third transition state for Si–N bond cleavage by aqueous NH2O⁻ in the silicon nitride cluster model Si(OH)3-NH2, 3 further explicit waters, etchant at 1 mol/L, associative path; at this point: H transfer by B3LYP-D4/C-PCM → Si–N_LG distance (LG: leaving group) 2.025 Å, magnitude of the imaginary vibrational frequency 718 cm-1
HF-induced Si–C bond rupture in Si(CH2SiH3)2F-CH2SiH3 (a molecular model of SiC or SiCO) in aqueous media, 3 further explicit waters, etchant at 1 mol/L, associative path by LC-ωPBE-D3(BJ)/SMD//B3LYP-D4 (remark: this method missed its lab check) → free energy of activation ΔG_act (25 °C, max. rise from reactants or any prior minimum) 174.3 kJ mol⁻¹, log10 of the Eyring rate constant per bond (s⁻¹) at 25 °C and 1 M etchant -17.7
amorphous InGaO_x (In/Ga = 3/1), O atom (bonded to 1 In and 2 Ga; to 2 In and 1 Ga without the defect; 2.91 Å from the defect) at an O vacancy holding one H (charge -1; as H on metal; the missing O was bonded to 3 In and 1 Ga; nearest metals In at 2.1 Å, Ga at 2.2 Å, In at 2.5 Å, In at 2.7 Å and In at 3.7 Å) by LAK on r²SCAN geometries (remark: such values missed their lab check; a learned potential made the glass; it may ionize in a larger cell; metals trap two of the electrons, and in HSE06 such forms are almost never as stable as charge +1) → NQCC C_Q for ¹⁷O 3.76 MHz
free-standing (110)-cut membrane of rutile-structured SnO2 (P42/mnm) comprising 4 cationic layers, in-plane lattice relaxed, with areas as cut, bare by one-shot HSE06 on r²SCAN+rVV10 orbitals and geometries (remark: not checked against measurements; a one-shot gap may be too wide; the k-mesh can miss a band edge) → average electron affinity (EA) of the top and bottom surfaces 6.21 eV, calculated band-gap energy (counting any surface states) 2.53 eV
low-density amorphous InGaZnO4 (5.24 g/cm³), O atom (of a hydroxyl; neighbours Ga at 1.86 Å (which has 4 O), Zn at 1.92 Å (4 O); H at 0.982 Å; 0.98 Å from the defect) at interstitial H (charge +1; as a hydroxyl; nearest metals Ga at 2.4 Å, Zn at 2.4 Å, In at 3.1 Å, Ga at 3.3 Å and Ga at 3.3 Å) by HSE06 ΔSCF on r²SCAN geometries (remark: a learned potential made the glass; without the cell's charged background, about 0.2 eV higher per unit of positive charge) → XPS chemical shift ΔEb of the O 1s level relative to its mean in the defect-free film 1.60 eV
a-SiO2 terminated by OH at an areal density of 4.1 nm⁻², band of the symmetric C-H stretch of CH3 bonded to N (2 modes per cell) at the reacting site before the step O-H* + O-SiMe2(NMe2)* → (O)2SiMe2* + HNMe2 (earlier: SiMe2(NMe2)2 binds at O-H and loses NMe2 as HNMe2), 1.5 nm² cell by rev-vdW-DF2 (remark: such values missed their lab check in r2SCAN+rVV10; one small patch, and a learned potential made the glass) → intensity-weighted mean harmonic frequency 2849 cm-1
a Si dangling bond (backed by two C and one N) near the interface of nitrided SiO2 on 4H-SiC(11-20), 0.6 Å into the 4H-SiC from interface 1, total charge 0, reaction: Si-H + H2O → Si-OH + H2 by HSE06 hybrid DFT (remark: one path at one site in one model; not checked against measurements) → ETS − EIS 1.10 eV, barrier height for the reverse reaction 1.45 eV, reaction energy -0.35 eV
ZnO:F (P6₃mc) with [F] = 5.9×10²⁰ cm⁻³ (1.39% of O sites), periodic array of neutral dopants, at the undoped r2SCAN lattice, no spin-orbit coupling by TASK on r²SCAN geometries (remark: not checked against measurements) → Fermi level referenced to the CBM in the charged, jellium-compensated undoped cell with as many conduction electrons 0.793 eV
polar orthorhombic (Pca21) Hf0.5Zr0.5O2, (111) film at -2% biaxial strain, one quasi-random Hf16Zr16O64 cell, single domain, axis 1 the long one and 3 along the polarization as counted from fluorite by r²SCAN+rVV10 → electronic (clamped-ion) part of the piezoelectric coefficient e33 0.65 C m⁻², internal-strain term of e33 -2.59 C m⁻², C33 (clamped-ion) 460 GPa
monoclinic HfO2(001) sandwiched between TiN(111) electrodes, O atom (bonded to 2 Hf at 1.99 to 2.00 Å and 1 Ti at 2.04 Å; 2.1 Å into the monoclinic HfO2(001) from the electrode's outer plane) in a stack by r²SCAN ΔSCF (remark: atoms' shifts narrowly missed their lab check; one small model of the interface; the shift's zero is unsure by a few tenths of an eV) → core-level shift (CLS) of O 1s from its mean binding energy in (001)-oriented monoclinic HfO2 between 3 and 5.5 Å from the metal -0.50 eV
CaF2-type NiSi2, r2SCAN structure by r2SCAN meta-GGA → Sharvin conductance per unit area through the (001) plane 0.509 ×10¹⁵ S/m², Sharvin conductance per unit area through the (110) plane 0.539 ×10¹⁵ S/m², Sharvin conductance per unit area through the (111) plane 0.572 ×10¹⁵ S/m²
electron-induced heterolysis Al(OH)3 → Al(OH)2⁺ + OH⁻ in the gas phase by PBE0-D3(BJ)//ωB97X-D3(BJ) (remark: not checked against measurements; a structure keeps a stray imaginary mode) → thermodynamic threshold energy at 0 K 11.07 eV
gas-phase reaction SiH3(NMe2) + NH3 → SiH3(NH2) + HNMe2 by PBE0-D3(BJ) (remark: not checked against measurements) → reaction enthalpy ΔHr at T = 298 K 4.2 kJ mol⁻¹, reaction entropy at 298 K and 1 bar 17 J/(mol K)
bare (100) face of TiN, N atom (bonded to 2 C and Hf, and to Ti of the surface; N-C 1.46 to 1.47 Å, N-Hf 2.20 Å, N-surface Ti 2.29 Å; one of 2 alike) of intact adsorbed Hf(NMe2)4, coverage 0.86 per nm² by r²SCAN ΔSCF on r²SCAN+rVV10 geometries (remark: its lab check passed, but had no case like this; the hole is probably overscreened in this small cell) → binding energy Eb of the nitrogen 1s level with respect to the Fermi energy after calibration to one experimental line 399.21 eV, N 1s CLS relative to the substrate component 1.99 eV, ΔBE_final(N 1s) vs. substrate peak 1.29 eV
a Si dangling bond (backed by three Si) near the interface of HfSiO4 on Si(001), 0.5 Å into the Si from interface 2, the lower (001) face of Si against HfSiO4, total charge +1, reaction: Si-H + H in a bond of the channel → bare Si + H2 by HISS + transition-state theory with a kT/h prefactor (remark: one path at one site in one model; the H2 is bound to the site; the same calculation in HSE06 missed its lab check) → log10 kf (kf in s⁻¹, ZPE-corrected) at 125 °C 2.7, log10 kf (kf in s⁻¹, ZPE-corrected) at 400 °C 7.1, log10 k_−1 (k_−1 in s⁻¹, reverse step, ZPE-corrected) at 125 °C 5.6, log10 k_−1 (k_−1 in s⁻¹, reverse step, ZPE-corrected) at 400 °C 8.8
Al2O3 (amorphous, 7.2 surface OH per nm²), Mo atom (bonded to O and 4 Cl, and to O of the surface) of intact adsorbed MoOCl4, coverage 0.90 per nm² by r²SCAN on r²SCAN+rVV10 geometries (remark: one small patch, and a learned potential made the glass; the surface is metastable, as it has a lower form) → ground-state partial charge on Mo from Bader analysis 2.44 e
SiH3 overlayer on Mo(111), 1.2 nm² cell by rev-vdW-DF2 → E_form per adsorbate (mean, 0.8 nm⁻², reference states SiH4(g), H2(g)) -2.60 eV, E_form per adsorbate (mean, 5.0 nm⁻², reference states SiH4(g), H2(g)) -2.92 eV, E_form per adsorbate (mean, 5.8 nm⁻², reference states SiH4(g), H2(g)) -2.94 eV
amorphous 10:1:1 indium-gallium-zinc oxide, O atom (bonded to 4 In; 3.20 Å from the defect) at interstitial H (charge -1; as H on metal; nearest metals In at 1.8 Å, In at 2.1 Å, In at 2.9 Å, In at 2.9 Å and In at 3.2 Å) by r2SCAN meta-GGA (remark: not checked against measurements; a learned potential made the glass; usually not the lowest form at this charge; without the cell's charged background, about 0.2 eV higher per unit of positive charge; with the core hole its sign may differ) → O 1s XPS binding energy shift (initial-state approximation) referenced to the mean of all O sites in the defect-free film -0.13 eV, O 1s binding energy shift in the initial-state approximation, relative to the same atom without the defect -0.17 eV
amorphous Si3N4 with 4.3 NH2 and 4.3 NH per nm², H2 adsorbed on a full inhibitor layer of methanesulfonic acid (bound by MeSO3H + NH2* → CH3SO3* + NH3; 3.4 per nm²), 1.16 nm² cell by transition-state theory on optB88-vdW//r²SCAN+rVV10 (remark: r2SCAN+rVV10 missed its lab check on layers' densities and losses; one patch of a glass that a learned potential made; the slab has a lower form) → Arrhenius activation energy Ea,des for desorption of the intact molecule, T = 250 °C 0.00 eV, common logarithm of k_des in s⁻¹ for the molecularly adsorbed species leaving intact at 150 °C 12.6, common logarithm of k_des in s⁻¹ for the molecularly adsorbed species leaving intact at 250 °C 12.6, common logarithm of k_des in s⁻¹ for the molecularly adsorbed species leaving intact at 350 °C 12.6, common logarithm of k_des in s⁻¹ for the molecularly adsorbed species leaving intact at 450 °C 12.5
C [Fd-3m], Fe on C's site, neutral, 1e20 defects/cm³, 300 K, relaxation-time approximation by r²SCAN + T-matrix and Boltzmann transport (remark: this method missed its lab check) → 50% accumulation frequency of the lattice thermal conductivity 5.9 THz, phonon mean free path Λ corresponding to a normalized cumulative thermal conductivity of 50% 650 nm
dissociative electron attachment to gas-phase Fe(C2H4)(CO)3 producing Fe(C2H4)(CO)2⁻ and CO by r²SCAN-D4//ωB97X-D3(BJ) (remark: not checked against measurements; a ground state's spin is unsure) → thermodynamic threshold energy at 0 K -0.31 eV
amorphous HfO2 with 6.7 OH per nm², reaction O-H* + Hf(MeCp)2Me2 → O-Hf(MeCp)Me2* + MeCpH (Hf(MeCp)2Me2 = dimethylbis(methylcyclopentadienyl)hafnium) at a full inhibitor layer of butanethiol (bound by BuSH + OH* → C4H9S* + H2O; 3.3 per nm²), 1.19 nm² cell, gas at 10 Pa by transition-state theory on rev-vdW-DF2//r²SCAN+rVV10 (remark: not checked against measurements; a higher saddle may lie on the way; a surface atom is drawn up, over an unknown barrier; an unconfirmed saddle; one patch of a glass that a learned potential made; the separated products may be too high; with estimated vibrations) → log10 of the net rate per site in s⁻¹ at 150 °C, for this reaction in the absence of competing ones -30.0, log10 of the net rate per site in s⁻¹ at 250 °C, for this reaction in the absence of competing ones -24.7, log10 of the net rate per site in s⁻¹ at 350 °C, for this reaction in the absence of competing ones -21.2
monoclinic (P21/c) ZrO2 with Al on 6.25% of the cation sites, Ge on 3.12% of the cation sites and compensating vacancies on 1.56% of the O sites, stress-free, one quasi-random Zr29Al2GeO63 cell by r2SCAN meta-GGA → average clamped static dielectric constant 19.9, lowest principal low-frequency permittivity at constant strain, electronic plus ionic 17.3, intermediate principal static κ at fixed strain 20.3, ε_max^S (static, largest principal value) 22.2
gas-phase reaction Ru(allyl)2(cod) → Ru(allyl)(cod) + allyl, cod: 1,5-cyclooctadiene by a collision-limit estimate on PBE0-D3(BJ) (remark: not checked against measurements) → common logarithm of an upper bound on the high-pressure-limit rate constant in s⁻¹ at 200 °C -3.5, common logarithm of an upper bound on the high-pressure-limit rate constant in s⁻¹ at 300 °C 0.9, common logarithm of an upper bound on the high-pressure-limit rate constant in s⁻¹ at 400 °C 3.9
anatase TiO2 [I41/amd], Mn on Ti's site, in its lowest form at each charge by r2SCAN meta-GGA (remark: the supercell may bias an open shell's anisotropy; not checked against measurements) → minimum principal component of the elastic dipole tensor for q = 0 (positive = expansive) -4.9 eV, second-largest principal component of the elastic dipole tensor for charge state 0 (positive if the defect expands the lattice) -4.3 eV, largest principal value of the elastic dipole tensor in charge state 0 (positive for lattice expansion) -4.3 eV
ZrO2 [Pca21], F on O's site, on the 4a site with 3 Zr + 1 O neighbours at a mean 2.23 Å by r2SCAN meta-GGA → nearest-neighbor F-Zr distance (charge state 0) 2.20 Å, displacement of F from the lattice site in charge state 0 0.03 Å
PtAl2 [Fm-3m], fluorite-type structure, in tension along [100], other stresses relaxed by r2SCAN meta-GGA (remark: past the first instability in r2SCAN) → transverse strain ε⊥ orthogonal to [010] and the load under an applied tensile strain of 55% -12.4 %, transverse strain ε⊥ orthogonal to [010] and the load under an applied tensile strain of 57.5% -12.6 %, transverse strain ε⊥ orthogonal to [010] and the load under an applied tensile strain of 60% -12.9 %, transverse strain ε⊥ orthogonal to [010] and the load under an applied tensile strain of 62.5% -13.1 %
NiF⁻ + Cl dissociation channel of electron attachment to an isolated NiFCl molecule by B2GP-PLYP-D3(BJ)//ωB97X-D3(BJ) (remark: not checked against measurements; a ground state's spin is unsure) → thermodynamic threshold energy at 0 K 2.76 eV
(21-30) 180° domain wall in wurtzite GaN, an IDB* with a kink every 2½ cells, whose step moves those kinks, at +3% biaxial strain across the polar axis by r²SCAN+rVV10 (remark: not checked against measurements; small changes of the gap are unreliable) → calculated band-gap energy (of a single domain, on the supercell's k-mesh) 1.98 eV, calculated band-gap energy (with the walls, on the supercell's k-mesh) 1.95 eV, valence band maximum referenced to the monodomain VBM 0.03 eV, Ec − Ec(single domain) 0.01 eV
gas-phase dissociation MoO2Cl2(NMe3) → MoO2Cl2 + NMe3 by ωB97M-V//ωB97X-D3(BJ) (remark: not checked against measurements) → energy required to break the bond at T = 0 K 0.89 eV
sinoite (Si2ON2), interstitial Ti by HSE06 hybrid DFT (remark: a lower state may be missing; less sure for a partly filled d or f shell; a charge may not be stable; the host's gap may be too narrow; this method missed its lab check) → charge-state transition level (+1/0) referenced to the VBM 4.72 eV, charge-state transition level (+1/0) under the CBM 1.87 eV, charge-state transition level (0/-1) referenced to the VBM 4.77 eV, charge-state transition level (0/-1) under the CBM 1.82 eV
amorphous 4:2:3 indium-gallium-zinc oxide, O atom (bonded to 2 In and 2 Zn; 3.18 Å from the defect) at an O vacancy (charge 0; the missing O was bonded to 1 In, 1 Ga and 2 Zn; nearest metals Ga at 1.7 Å, Zn at 1.9 Å, Zn at 2.0 Å, In at 2.9 Å and Ga at 3.2 Å) by r2SCAN meta-GGA (remark: not checked against measurements; a learned potential made the glass; with the core hole its sign may differ) → O 1s XPS binding energy shift (initial-state approximation) referenced to the mean of all O sites in the defect-free film 0.15 eV, O 1s binding energy shift in the initial-state approximation, relative to the same atom without the defect -0.04 eV